Computed values

We ran r²SCAN on MoRhIr6 (P-6m2) and found that its average Bader charge of Mo is 1.19 e, its average Bader charge of Rh is 0.16 e and its average Bader charge of Ir is -0.23 e.
We ran r²SCAN on RaTe2O6 (Cmcm, No. 63) and found that its average Bader charge of Ra is 1.73 e, its average Bader charge of Te is 2.90 e and its average Bader charge of O is -1.25 e.
When Y4Sb3 (I-43d, No. 220) is calculated with r²SCAN+rVV10, the average Bader charge of Y is 1.49 e and the average Bader charge of Sb is -1.99 e.
We ran r²SCAN on V7As4 (C2/m, No. 12) and found that its average Bader charge of V is 0.85 e and its average Bader charge of As is -1.48 e.
We ran r²SCAN on Ca3RuGa3Ge2 (P-62m, No. 189) and found that its average Bader charge of Ca is 1.33 e, its average Bader charge of Ru is -1.10 e, its average Bader charge of Ga is -0.08 e and its average Bader charge of Ge is -1.33 e.
We ran r²SCAN on Hf5N2 (C2/c) and found that its average Bader charge of Hf is 0.80 e and its average Bader charge of N is -2.00 e.
When Ce3HfO7 (Cmcm, No. 63) is calculated with r²SCAN+U, the average Bader charge of Ce is 2.26 e, the average Bader charge of Hf is 2.70 e and the average Bader charge of O is -1.36 e.
When Y6BS5 (C2/m, No. 12) is calculated with r²SCAN, the average Bader charge of Y is 1.76 e, the average Bader charge of B is -2.50 e and the average Bader charge of S is -1.61 e.
When Mg2Ni3Si (P63/mmc, No. 194) is calculated with r²SCAN, the average Bader charge of Mg is 1.59 e, the average Bader charge of Ni is -0.97 e and the average Bader charge of Si is -0.27 e.
We ran r²SCAN on Zr2Co3Pt3 (Pmmm, No. 47) and found that its average Bader charge of Zr is 1.75 e, its average Bader charge of Co is -0.08 e and its average Bader charge of Pt is -1.08 e.
We ran r²SCAN+rVV10 on C4H7K3O12P2 (P-1) and found that its average Bader charge of K is 0.89 e, its average Bader charge of H is 0.33 e, its average Bader charge of C is 1.11 e, its average Bader charge of P is 3.85 e and its average Bader charge of O is -1.42 e.
When ScZnAl (P63/mmc, No. 194) is calculated with r²SCAN, the average Bader charge of Sc is 1.42 e, the average Bader charge of Zn is -1.66 e and the average Bader charge of Al is 0.24 e.